DFT results

[r2SCAN+rVV10 + transition-state theory with a kT/h prefactor] SiO2/Si(001) (model 2), Si dangling bond (backed by three Si, a centre of the Pb family) near the interface, 1.2 Å into the Si from interface 2, total charge 0, reaction: Si-H + HF → Si-F + H2 (remark: one path at one site in one model; not checked against measurements): log10 kf (kf in s⁻¹, ZPE-corrected) at 125 °C = -5.5, log10 kf (kf in s⁻¹, ZPE-corrected) at 400 °C = 2.2
[r2SCAN+rVV10 + transition-state theory with a kT/h prefactor] a regular Zn-O bond near the interface of amorphous Al2O3 on amorphous InGa3Zn2O8, 1.6 Å into the amorphous InGa3Zn2O8 from interface 1, total charge 0, reaction: Zn-O + H2O → Zn-OH + H-O (remark: one path at one site in one model; the bonds that change differ from those named; not checked against measurements): log10 kf (kf in s⁻¹, ZPE-corrected) at 125 °C = 4.2, log10 kf (kf in s⁻¹, ZPE-corrected) at 400 °C = 8.0, log10 of the ZPE-corrected reverse rate constant in s⁻¹ at 125 °C = 8.3, log10 of the ZPE-corrected reverse rate constant in s⁻¹ at 400 °C = 10.4
[r2SCAN+rVV10 + transition-state theory with a kT/h prefactor] vacant O site near the interface of SiO2 on 4H-SiC (0001) and (000-1), 0.9 Å into the amorphous SiO2 from interface 1, the Si face, (0001), of 4H-SiC against SiO2, total charge 0, reaction: Si-Si + H2 → Si-H + H-Si (remark: one path at one site in one model; may include a change elsewhere in the stack; not checked against measurements): log10 kf (kf in s⁻¹, ZPE-corrected) at 125 °C = -5.5, log10 kf (kf in s⁻¹, ZPE-corrected) at 400 °C = 2.3, log10 of the ZPE-corrected reverse rate constant in s⁻¹ at 125 °C = -14.7, log10 of the ZPE-corrected reverse rate constant in s⁻¹ at 400 °C = -3.2
[RPBE + transition-state theory with a kT/h prefactor] regular homopolar Si-Si bond near the Si4O5N2/Si(001) interface, 1.0 Å into the Si from interface 1, total charge 0, reaction: Si-Si + NH3 → Si-NH2 + H-Si (remark: one path at one site in one model; not checked against measurements): log10 kf (kf in s⁻¹, ZPE-corrected) at 125 °C = -15.0, log10 kf (kf in s⁻¹, ZPE-corrected) at 400 °C = -3.4, log10 of the ZPE-corrected reverse rate constant in s⁻¹ at 125 °C = -4.9, log10 of the ZPE-corrected reverse rate constant in s⁻¹ at 400 °C = 2.6
[r2SCAN + transition-state theory with a kT/h prefactor] normal O site near the interface of an amorphous SiO2 film on amorphous InGaZnO4 (model 2), 2.1 Å into the amorphous InGaZnO4 from interface 2, total charge +1, reaction: O-H → H on another O, sought towards the channel's middle (remark: one path at one site in one model; an end point may not be fully relaxed; the reactants have a lower arrangement; not checked against measurements): log10 kf (kf in s⁻¹, ZPE-corrected) at 125 °C = 6.9, log10 kf (kf in s⁻¹, ZPE-corrected) at 400 °C = 9.6
[r2SCAN+rVV10 + transition-state theory with a kT/h prefactor] a Si dangling bond (backed by three Si) near the interface of HfO2/SiO2 on Si(001), 0.6 Å into the Si from interface 4, the lower (001) face of Si against SiO2, total charge 0, reaction: Si• + H2O → Si-OH + H (remark: one path at one site in one model; the released atom ends up bonded, not free; not checked against measurements): log10 kf (kf in s⁻¹, ZPE-corrected) at 125 °C = 1.5, log10 kf (kf in s⁻¹, ZPE-corrected) at 400 °C = 6.4, log10 of the ZPE-corrected reverse rate constant in s⁻¹ at 125 °C = 2.8, log10 of the ZPE-corrected reverse rate constant in s⁻¹ at 400 °C = 7.2
[HSE06 + transition-state theory with a kT/h prefactor] As DB (AsGaIn back-bonded) near Al2O3/In0.5Ga0.5As(001) with As termination, 1.4 Å into the In0.5Ga0.5As from interface 2, the lower As-terminated (001) face of In0.5Ga0.5As against Al2O3, total charge 0, reaction: As-H → bare As + H on a nearby anion (remark: one path at one site in one model; not checked against measurements): log10 kf (kf in s⁻¹, ZPE-corrected) at 125 °C = 5.8, log10 kf (kf in s⁻¹, ZPE-corrected) at 400 °C = 9.0